low-density amorphous InGaZnO4 (4.75 g/cm³), O atom (neighbours Ga at 1.84 Å (which has 4 O), In at 2.08 Å (5 O), In at 2.13 Å (5 O)), quenched structure 4, no defects, broadening of 1 eV, energy axis shifted so the ZnO peak matches experiment by r2SCAN with half a core hole (remark: such values missed their lab check; a learned potential made the glass) → O K-edge absorption threshold (taken at a cross-section of 0.25 Mb) 531.11 eV, normalized first moment of the O K-edge XAS spectrum over 528–548 eV 538.92 eV, energy position of peak 1 of 3 in the O K-edge X-ray absorption near-edge structure 534.2 eV, energy of the 2nd of 3 maxima in the oxygen K-edge X-ray absorption spectrum 539.0 eV, oxygen K-edge NEXAFS peak position (3rd peak out of 3) 545.5 eV